At the r2SCAN-D4//ωB97X-D3(BJ) level, the gas-phase dissociation CuCp(NH3) → Cu(NH3) + Cp (remark: not checked against measurements) shows a BDE(0 K) of 3.16 eV.
At the RPBE//r2SCAN+rVV10 level, the ligand transfer F* + Si(CH3)4 → CH3* + SiF(CH3)3, which hands CH3 to a top Hf atom (originally bonded to 6 F) on HfF$_{4}$(100) facet (1.52 nm² supercell) (remark: not checked against measurements) shows an E$_{ads}$ before reaction (negative = bound) of 0.46 eV, a ΔE$_{r}$ from isolated reactants to desorbed products of 0.80 eV, a ΔE from separated reactants to adsorbed products, prior to desorption of 1.09 eV and a ΔE$_{des}$ of the gaseous product of -0.28 eV.